Simulation summary

According to r2SCAN meta-GGA, a neutral antimony vacancy (next to 1 Al and 3 Ga) in GaAl3AsSb3 (R3m, no. 160) (relative to the pure elements, supercell of 32 atoms) has a formation energy E_f of 3.2 eV.

According to PW91, a neutral tungsten vacancy (next to 1 Ge and 9 Si) in W3GeSi5 (Fmm2, no. 42) (relative to the pure elements, supercell of 27 atoms) (remark: doubtful: it includes the strain energy of another functional's geometry) has a formation energy E_f of 2.8 eV.

At the DFT (PBE) level, a neutral H interstitial in MoAl12 (Im-3) (26-atom cell, Mo-rich) (remark: doubtful: it includes the strain energy of another functional's geometry) shows a formation energy E_f of 0.5 eV.

According to PET-OMat-S+D3(BJ) (machine-learned potential), a neutral H interstitial in BiSb3SeTe5 (Cm) (30-atom cell, from the pure elements) has a formation energy E_f of 0.8 eV.

At the SevenNet-l3i5 (machine-learned potential) level, a neutral indium vacancy in CuAu-ordered In0.5Ga0.5Sb (P-4m2, no. 115) (relative to the pure elements, supercell of 32 atoms) shows a formation energy E_f of 1.0 eV.

At the DFT (PBEsol) level, a neutral boron vacancy in NaPt3B (P6/mmm, no. 191) (relative to the pure elements, supercell of 30 atoms) shows a formation energy E_f of 2.0 eV.

According to DFT (PBEsol), a neutral sulfur vacancy in Hf2S (P63/mmc, no. 194) (24-atom supercell, Hf-rich conditions) has a formation energy E_f of 1.1 eV.

At the DFT (PBEsol) level, a neutral silicon-on-carbon antisite defect in Si2CGe (P-4m2, no. 115) (relative to the pure elements, supercell of 32 atoms) shows a formation energy E_f of -0.5 eV.

At the SevenNet-0 (machine-learned potential) level, a neutral fluorine vacancy in fluorite CaF2 (24-atom supercell, F-rich conditions) shows a formation energy E_f of 6.9 eV.

At the DFT (PBEsol) level, a neutral germanium-on-tin antisite defect in ordered Sn0.5Ge0.5O2 (Cmmm, no. 65) (relative to the pure elements, supercell of 24 atoms) shows a formation energy E_f of 0.1 eV.

According to PET-OMat-S+D3(BJ) (machine-learned potential), a neutral antimony vacancy in GaAl2AsSb2 (Cm, no. 8) (relative to the pure elements, supercell of 30 atoms) has a formation energy E_f of 3.0 eV.

At the PET-OMat-S (machine-learned potential) level, neutral interstitial germanium in zincblende Si0.5Ge0.5 (F-43m, no. 216) (32-atom supercell, Ge-rich conditions) shows a formation energy E_f of 3.6 eV.